Computed values

AlFe8Ti3 [R3m], neutral vacant iron site (Va_Fe) (site 2 of 4), vs. pure elements, 36 atoms/cell
functional: DFT (r2SCAN)
remark: doubtful: it includes the strain energy of another functional's geometry
defect formation energy: 2.09 eV

Ge2Ni2Zr [I4/mmm], substitutional aluminum on the germanium site (Al_Ge), 1 of 10 replaced
functional: hybrid DFT (HSE06)
mean density of states in a window of roughly ±0.4 eV centred on EF: 0.418 states/eV per atom

(100)-oriented BaCaPt surface [P4/nmm], 9.4 Å thick film
functional: r2SCAN+rVV10
calculated bandgap: 0.00 eV

PdPt4S8 [R-3m]
functional: r2SCAN-L
mean density of states in a window of roughly ±0.4 eV centred on EF: 0.186 states/eV per atom

(110)-oriented PtTa5 surface [C2/m], 12.7 Å thick film
functional: BEEF-vdW
vacuum work function: 3.94 eV

CSeY2 [P6_3/mmc], substitutional chlorine on the selenium site (Cl_Se), 1 of 8 replaced
functional: PET-MAD-S 1.6 (machine-learned potential)
substitution energy E_sub: -0.40 eV

IrRh2Ta3 [P4/mmm]
functional: DFT (r2SCAN)
average volume per atom: 15.7 Å3/atom

(010)-oriented AlGaInP3 surface [Cc], 17.8 Å thick film
functional: DFT (r2SCAN)
ionization energy: 5.55 eV

(11-20)-oriented AlF6LiRb2 surface [P-3m1], 5.9 Å thick film
functional: hybrid DFT (HSE06)
mean NN distance: 1.997 angstrom
height difference between the highest and lowest nuclei in the film: 4.998 angstrom
shortest interatomic distance d_min: 1.814 angstrom

Hf2TiVMo8 [P-4m2]
functional: DFT-LDA
mean density of states in a window of roughly ±0.4 eV centred on EF: 0.773 states/eV per atom

(100)-oriented Au2Pd6Zr surface [C2/m], 4.2 Å thick film
functional: BLYP
vacuum work function: 4.64 eV

(100)-oriented Ga4Ir2Sc3 surface [C2/m], 8.5 Å thick film
functional: hybrid DFT (HSE06)
calculated bandgap: 0.00 eV

Ag3Al2Au3 [P-62m], neutral gold-on-silver antisite (Au_Ag), vs. pure elements, 24 atoms/cell
functional: r2SCAN+D4
defect formation energy: 0.00 eV

(110)-oriented AuPd3Zn4 surface [P4/mmm], 6.1 Å thick film
functional: DFT (PBEsol)
vacuum work function: 4.66 eV

(110)-oriented CGaV3 surface [Cmcm], 11.3 Å thick film
functional: HSE12
mean density of states in a window of roughly ±0.2 eV centred on EF: 0.272 states/eV per atom

AlBHgO6Sn [R3]
functional: DFT (PBEsol)
εs: 26.8

Sc4PtNi2Au [R-3m], (11-20) surface, 4.6 Å film
functional: hybrid DFT (HSE06)
calculated bandgap: 0.00 eV

(001)-oriented Mg3N3W surface [Cmcm], 8.9 Å thick film
functional: DFT (PBEsol)
vacuum work function: 3.33 eV

(101)-oriented Ag6Al surface [I4/mmm], 8.7 Å thick film
functional: DFT-LDA
vacuum work function: 4.60 eV

(101)-oriented Mn5Nb4Ta surface [P4/mmm], 11.9 Å thick film
functional: DFT (r2SCAN)
calculated bandgap: 0.00 eV

B3GaMo3 [Imm2]
functional: DFT (PBEsol)
remark: doubtful: the cell and its end members may not have kept one structure
alloy formation enthalpy from the Immm parent compounds Mo3B4 and Mo3Ga4: 36.43 meV atom⁻¹

Sc3SiC [Pm-3m]
functional: MGGAC
mean density of states in a window of roughly ±0.4 eV centred on EF: 0.423 states/eV per atom

MgO3Zn2 [P-3m1], neutral vacant zinc site (Va_Zn) (site 2 of 2), 48-site supercell
functional: DFT (r2SCAN)
average outward displacement of the defect's nearest neighbors: 0.119 angstrom
greatest distance moved by any host atom: 0.129 angstrom

RuCo2Al [Fm-3m], (110) surface, 4.1 Å film
functional: DFT (r2SCAN)
net spin moment: 1.18 μB per atom

IrLi3O4 [P-1], neutral vacant oxygen site (Va_O) (next to 2 Ir and 4 Li), 32-site supercell
functional: DFT (r2SCAN)
net μ_spin per cell: 0.000 μB
largest single-site spin moment (m_max): 0.978 μB

(11-20)-oriented AsSbY2 surface [P6_3/mmc], 10.4 Å thick film
functional: hybrid DFT (HSE06)
mean density of states in a window of roughly ±0.2 eV centred on EF: 0.076 states/eV per atom

InMg5Pd [P4/mmm]
functional: hybrid DFT (HSE06)
mean density of states in a window of roughly ±0.4 eV centred on EF: 0.305 states/eV per atom

(110)-oriented MoPtRh surface [I4mm], 9.7 Å thick film
functional: BEEF-vdW
vacuum work function: 5.02 eV

As2Ga3In4Sb5 [P1], neutral vacant indium site (Va_In) (site 2 of 4), 28-site supercell
functional: r2SCAN-L
mean density of states in a window of roughly ±0.4 eV centred on EF: 0.450 states/eV per atom

AlAu [P4/nmm]
functional: hybrid DFT (HSE06)
remark: doubtful: it includes the strain energy of another functional's geometry
formation energy: -0.39 eV/atom
experiment: AlAu (β): formation enthalpy -0.401 eV/atom

NaBaSrO6At [F-43m]
functional: DFT (PBEsol)
remark: doubtful
hole eff. mass (directional harmonic avg.): 1.444 m_0

HfSnSe2Te2 [P3m1]
functional: rev-vdW-DF2
mean density of states in a window of roughly ±0.4 eV centred on EF: 0.310 states/eV per atom